First-principles data

Formula & Symmetry & Case & Theory & Remark & Result \\
\hline
interstitial H in a stack of orthorhombic Hf0.5Zr0.5O2 between TiN(111) electrodes & - & 2.6 Å inside the electrode from interface 1, 6.3×10¹³ per cm² & LAK & one site in one model & Bader charge of the H atom -0.45 e \\
interstitial H in a stack of orthorhombic Hf0.5Zr0.5O2 between W(001) electrodes with 6.0 more O per nm² & - & 3.1 Å inside the electrode from interface 2, 7.5×10¹³ per cm² & LAK & one site in one model & Bader charge of the H atom -0.65 e \\
tetragonal lead titanate & - & H substitutional on O, on the 1b site with 1 Ti neighbours at a mean 1.76 Å & DFT-r2SCAN & - & Bader charge of the H atom (defect charge +1) -0.55 e \\
orthorhombic lead zirconate & - & H substitutional on O, on the 4g site with 2 Zr + 1 Pb neighbours at a mean 2.21 Å & DFT-r2SCAN & - & Bader charge of the H atom (defect charge +1) -0.64 e; Bader charge of the H atom (defect charge -1) -0.63 e \\
alpha-Si3N4 & P31c & H on N's site, on the 2a site with 3 Si neighbours at a mean 1.73 Å & DFT-r2SCAN & - & Bader charge of the H atom (defect charge +2) -0.67 e; Bader charge of the H atom (defect charge 0) -0.78 e; Bader charge of the H atom (defect charge -1) -0.82 e; Bader charge of the H atom (defect charge -2) -0.77 e; Bader charge of the H atom (defect charge -4) -0.76 e \\
cubic yttrium oxide & - & H substitutional on O & DFT-r2SCAN & this charge state isn't settled; may be far off, from a poor partition & Bader charge of the H atom (defect charge +1) -0.74 e; Bader charge of the H atom (defect charge -1) -0.71 e \\
rhombohedral ZnInGaO$_4$ (indium gallium zinc oxide) & #160 & H substitutional on O, on the 3a site with 1 Ga + 3 Zn neighbours at a mean 1.98 Å & DFT-r2SCAN & - & Bader charge of the H atom (defect charge +1) -0.49 e \\
interstitial H in a stack of amorphous Al2O3 between Mo(110) electrodes with 6.2 more O per nm² & - & 3.3 Å inside the electrode from interface 1, 8.9×10¹³ per cm² & LAK & one site in one model & Bader charge of the H atom -0.63 e \\
zinc-blende Ge$_{0.5}$Si$_{0.5}$ & - & interstitial H atom & DFT-r2SCAN & - & Bader charge of the H atom (defect charge +1) -0.64 e; Bader charge of the H atom (defect charge -1) -0.66 e \\
interstitial hydrogen in a monoclinic HfO$_2$(001) stack between TaC(001) electrodes & - & 3.8 Å inside the electrode from interface 2, 7.5×10¹³ per cm² & DFT-PBEsol & one site in one model & Bader charge of the H atom -0.14 e \\
2H-MoTe2 & P63/mmc & H on Te's site & r2SCAN+rVV10 & this charge state isn't settled & Bader charge of the H atom (defect charge -1) -0.43 e \\
zinc-blende GaAs & F-43m & H on As's site & DFT-r2SCAN & - & Bader charge of the H atom (defect charge +2) -0.41 e; Bader charge of the H atom (defect charge 0) -0.40 e; Bader charge of the H atom (defect charge -2) -0.39 e \\